Computed values

We ran LAK on r²SCAN geometries on a hydroxyl's H at an O vacancy holding two H (charge +2) in amorphous gallium zinc oxide with an atomic Ga:Zn ratio of 2:1 (remark: such values missed their lab check, which had only other elements; a learned potential made the glass; some sites include a lasting rearrangement of the glass) and found that its absolute ²H quadrupole coupling constant C_Q, averaged over 8 sites is 0.251 MHz, its lowest absolute value of C_Q(²H) across 8 sites is 0.176 MHz, its ²H C_Q magnitude (max. of 8 sites) is 0.288 MHz and its ²H NQCC (C_Q) magnitude scatter (1σ, N = 8 sites) is 0.041 MHz.